Calculated properties

Hg3S2Se [Pmn2_1] was studied in PET-OMAD-S (machine-learned potential), where its shear modulus (VRH average) equals 13.77 GPa, its Hill Young's modulus EH equals 38.11 GPa, its polycrystalline Poisson's ratio ν (Hill average) equals 0.383, its polycrystalline P-wave velocity equals 3.056 km/s, its transverse acoustic velocity vT in polycrystalline form equals 1.329 km/s and its elastic Debye temperature θD equals 150.0 K.
Within SevenNet-l3i5 (machine-learned potential), AlPO3Se [P1] is found to have a shear modulus (VRH average) of 18.31 GPa, a Hill Young's modulus EH of 43.42 GPa, a polycrystalline Poisson's ratio ν (Hill average) of 0.185, a polycrystalline P-wave velocity of 4.180 km/s, a transverse acoustic velocity vT in polycrystalline form of 2.597 km/s and an elastic Debye temperature θD of 320.3 K.
In2BNP2 [Cm] was studied in MACE-MPA-0 (machine-learned potential), where its shear modulus (VRH average) equals 22.13 GPa, its Hill Young's modulus EH equals 60.05 GPa, its polycrystalline Poisson's ratio ν (Hill average) equals 0.357, its polycrystalline P-wave velocity equals 4.433 km/s, its transverse acoustic velocity vT in polycrystalline form equals 2.092 km/s and its elastic Debye temperature θD equals 270.9 K.
Sr3CaPt6Cu2 [R3m] was studied in PET-OMat-S (machine-learned potential), where its shear modulus (VRH average) equals 44.81 GPa, its Hill Young's modulus EH equals 117.4 GPa, its maximum zone-centre vibrational frequency of the computational cell equals 202.3 cm⁻¹, its alloy formation enthalpy from the R-3m parent compounds Ca2Pt3Cu and Sr2Pt3Cu equals 4.643 meV atom⁻¹, its polycrystalline Poisson's ratio ν (Hill average) equals 0.310 and its polycrystalline P-wave velocity equals 3.789 km/s.
NbTi3Ge2 [I4mm] was studied in PET-OMAD-S (machine-learned potential), where its shear modulus (VRH average) equals 54.27 GPa, its Hill Young's modulus EH equals 143.9 GPa, its elastic tensor component C11 equals 170.9 GPa, its elastic tensor component C12 equals 138.8 GPa, its elastic tensor component C13 equals 87.14 GPa and its elastic tensor component C33 equals 274.4 GPa.
ScHfTi2C4 [P2/m] was studied in SevenNet-l3i5 (machine-learned potential), where its shear modulus (VRH average) equals 163.0 GPa, its Hill Young's modulus EH equals 391.5 GPa, its polycrystalline Poisson's ratio ν (Hill average) equals 0.201, its polycrystalline P-wave velocity equals 8.057 km/s, its transverse acoustic velocity vT in polycrystalline form equals 4.929 km/s and its elastic Debye temperature θD equals 720.8 K.
Within MACE-MPA-0 (machine-learned potential), Zr3CuZn2 [P4/mmm] is found to have a shear modulus (VRH average) of 39.71 GPa, a Hill Young's modulus EH of 105.5 GPa, an elastic tensor component C11 of 127.0 GPa, an elastic tensor component C12 of 90.99 GPa, an elastic tensor component C13 of 90.81 GPa and an elastic tensor component C33 of 125.2 GPa.
D022 WNi3 was studied in SevenNet-l3i5 (machine-learned potential), where its shear modulus (VRH average) equals 75.98 GPa, its Hill Young's modulus EH equals 207.4 GPa, its elastic tensor component C11 equals 302.9 GPa, its elastic tensor component C12 equals 252.3 GPa, its elastic tensor component C13 equals 212.4 GPa and its elastic tensor component C33 equals 336.4 GPa.
Within PET-OMat-S (machine-learned potential), GaAl2PAs2 [I-4m2] is found to have a shear modulus (VRH average) of 41.40 GPa, a Hill Young's modulus EH of 103.6 GPa, an elastic tensor component C11 of 133.2 GPa, an elastic tensor component C12 of 25.74 GPa, an elastic tensor component C13 of 49.95 GPa and an elastic tensor component C33 of 106.3 GPa.
CsRbHfCl6 [F-43m] was studied in MACE-MPA-0 (machine-learned potential), where its shear modulus (VRH average) equals 5.18 GPa, its Hill Young's modulus EH equals 13.01 GPa, its maximum zone-centre vibrational frequency of the computational cell equals 309.8 cm⁻¹, its alloy formation enthalpy from the R-3 parent compounds Rb2HfCl6 and Cs2HfCl6 equals 1.702 meV atom⁻¹, its polycrystalline Poisson's ratio ν (Hill average) equals 0.257 and its polycrystalline P-wave velocity equals 2.160 km/s.
Within PET-OMat-S (machine-learned potential), Sc3Ag2 [P-3m1] is found to have a shear modulus (VRH average) of 23.53 GPa, a Hill Young's modulus EH of 63.06 GPa, an elastic tensor component C11 of 95.87 GPa, an elastic tensor component C12 of 57.47 GPa, an elastic tensor component C13 of 42.22 GPa and an elastic tensor component C33 of 115.6 GPa.
Within GGA-PBEsol, Ba2ZrPbO6 [Fm-3m] is found to have a shear modulus (VRH average) of 78.86 GPa, a Hill Young's modulus EH of 199.6 GPa, a maximum zone-centre vibrational frequency of the computational cell of 746.3 cm⁻¹, a polycrystalline Poisson's ratio ν (Hill average) of 0.266, a polycrystalline P-wave velocity of 5.787 km/s and a transverse acoustic velocity vT in polycrystalline form of 3.270 km/s.